First-principles data

[r2SCAN+rVV10] CO₂/m-HfO₂(1̄11) (clean surface), coverage 0.76 per nm², intact: substrate deformation energy E_def,sub = 1.89 eV, ΔE_def of the adsorbate = 2.75 eV, interaction term of the adsorption energy, with adsorbate and surface in their deformed geometries = -6.08 eV, nonlocal dispersion contribution to the adsorption energy = -0.28 eV, ΔZPE_ads = 0.08 eV, highest-frequency harmonic mode of the adsorbate = 1570 cm^-1
[r2SCAN+rVV10] HfCp(NMe2)3 adsorbed on Si(100)-(2×1), with one F on each dimer atom, coverage 0.85 per nm², intact (remark: partly dissociated, with a bond stretched by over 18%; at best metastable, as a reacted form is lower in r2SCAN+rVV10): substrate deformation energy E_def,sub = 2.37 eV, ΔE_def of the adsorbate = 1.73 eV, interaction term of the adsorption energy, with adsorbate and surface in their deformed geometries = -5.32 eV, nonlocal dispersion contribution to the adsorption energy = -0.85 eV